Computed values

At the DFT (LDA) level, MoSeS [C2/m] ((100) plane strained biaxially by +2%) shows a volume of 18.9 Å³ per atom.
At the GFN1-xTB (tight binding) level, GeSi5 [I-4m2] shows a volume of 22.3 Å³ per atom.
At the DFT (PBE) level, CuRb4PBr3 [P-6m2] shows a volume of 42.3 Å³ per atom.
According to DFT (PBEsol), SnGe2HfO8 [Cmm2] has a volume of 10.8 Å³ per atom.
At the PET-MAD-S 1.6 (machine-learned potential) level, Ge2Sb2Se5 [Cm] shows a volume of 27.0 Å³ per atom.
According to MACE-MPA-0 (machine-learned potential), Hf3Ta2WN6 [P-6] (+3.6% uniaxial strain along [1-100]) has a volume of 11.8 Å³ per atom.
At the PET-OMat-S (machine-learned potential) level, Al2Cr [P6/mmm] shows a volume of 13.8 Å³ per atom.
According to DFT (PBEsol), In4Se [P-421c] has a volume of 25.5 Å³ per atom.